Q: What does ωB97M-V//PBE0-D3(BJ) give for the gas-phase reaction SiI2(CH3)2 → SiI(CH3)2 + I?
A: The enthalpy of reaction at 298 K is 314.0 kJ/mol.

Task: estimate the RPBE//PBE0-D3(BJ) result for the gas-phase reaction Al(CH3CH(CH3)O)(CH3)2 → AlH(CH3)2 + CH3C(CH3)O (remark: the same calculation in ωB97M-V missed its lab check).
Answer: enthalpy of reaction at 298 K 143.7 kJ/mol

Task: estimate the PW6B95-D3(BJ)//ωB97X-D3(BJ) result for the gas-phase addition of Si2H6 to OsO4 to form OsO2(SiH3O)2 (remark: not checked against measurements).
Answer: ΔH_rxn at 298 K -278.1 kJ/mol

Task: estimate the CCSD(T)//PBE0-D3(BJ) result for the gas-phase reaction Al(CH3)Cl2 → AlCl + CH3Cl (remark: not checked against measurements).
Answer: enthalpy of reaction at 298 K 291.3 kJ/mol

Q: What does ωB97M-V//PBE0-D3(BJ) give for the gas-phase reaction In(OEt) → InH + MeCHO (remark: not checked against measurements)?
A: The enthalpy of reaction at 298 K is 157.5 kJ/mol, the Δ_rG (298 K, 1 bar) is 116 kJ/mol, the Δ_rG (500 K, 1 bar) is 85 kJ/mol and the Δ_rG (700 K, 1 bar) is 54 kJ/mol.

Task: estimate the ωB97M(2)//PBE0-D3(BJ) result for the gas-phase reaction SiI3OCH(CH2N(CH3)2)(CH3) → SiIOCH(CH2N(CH3)2)(CH3) + I2 (remark: not checked against measurements).
Answer: enthalpy of reaction at 298 K 213.6 kJ/mol

Task: estimate the PW6B95-D3(BJ)//ωB97X-D3(BJ) result for the gas-phase addition of SiH2Cl2 to RuO4 to form RuO3(SiH2ClO)Cl (remark: not checked against measurements; a species has a lower, rearranged form).
Answer: ΔH_rxn at 298 K 85.4 kJ/mol

Task: estimate the ωB97M-V//PBE0-D3(BJ) result for the gas-phase reaction Al(NEt2)3 + H2O → Al(NEt2)2(OH) + HNEt2 (remark: not checked against measurements).
Answer: enthalpy of reaction at 298 K -50.2 kJ/mol, Δ_rG (298 K, 1 bar) -64 kJ/mol, Δ_rG (500 K, 1 bar) -75 kJ/mol and Δ_rG (700 K, 1 bar) -86 kJ/mol

Q: What does ωB97M(2)//PBE0-D3(BJ) give for the gas-phase reaction ZnI2 → Zn + I2 (remark: not checked against measurements)?
A: The enthalpy of reaction at 298 K is 281.0 kJ/mol.

Task: estimate the r2SCAN-D4//ωB97X-D3(BJ) result for the gas-phase ligand exchange Ru(EtCp)(dmpd) + AlH3 → RuH(dmpd) + AlH2(EtCp) (dmpd: 2,4-dimethylpentadienyl) (remark: not checked against measurements).
Answer: ΔH_rxn at 298 K 198.2 kJ/mol

Task: estimate the PBE0-D3(BJ) result for the gas-phase reaction Hf(MeCp)2Me(OMe) + H2O → Hf(MeCp)2(OH)(OMe) + CH4 (remark: not checked against measurements).
Answer: enthalpy of reaction at 298 K -138.5 kJ/mol and reaction entropy at 298 K and 1 bar -7 J/(mol K)

Q: What does ωB97M(2)//PBE0-D3(BJ) give for the gas-phase reaction Sn(NEtMe)4 → SnH(NEtMe)3 + MeN=CHMe (remark: not checked against measurements)?
A: The enthalpy of reaction at 298 K is 81.1 kJ/mol.